Computed values

We ran r²SCAN on Zr6RhBi [No. 200] and found that its atomic volume is 21 Å³ per atom. We ran r²SCAN+rVV10 on MnZr6Cl15 [No. 229] and found that its atomic volume is 24 Å³ per atom. When PrRu4As12 [No. 204] is calculated with r²SCAN, the atomic volume is 18 Å³ per atom. When K3CrPu2Se6 [No. 12] is calculated with r²SCAN+rVV10, the atomic volume is 28 Å³ per atom. When Fe7Al4Ge6 [No. 229] is calculated with r²SCAN, the atomic volume is 13 Å³ per atom. We ran r²SCAN on BaSr2Ga [No. 123] and found that its atomic volume is 44 Å³ per atom. When CuZnRhO4 [No. 74] is calculated with r²SCAN+U, the atomic volume is 11 Å³ per atom. When Na2LaBiSe4 [No. 10] is calculated with r²SCAN+rVV10, the atomic volume is 27 Å³ per atom.